DFT results

wurtzite gallium(III) nitride (space group P63mc), niobium incorporated on the gallium sublattice, charge state +1, 1 unpaired electron by PBEsol (remark: from a small supercell, whose images affect the defect strongly; sensitive to a small gap between the defect's levels) => Nb–N stretching force constant for the nearest N atom 13.6 eV/Å², Nb–N stretching force constant for the 2nd to 3rd nearest N atoms 11.4 eV/Å², k_stretch(Nb–N) for the 4th nearest N 10.5 eV/Å²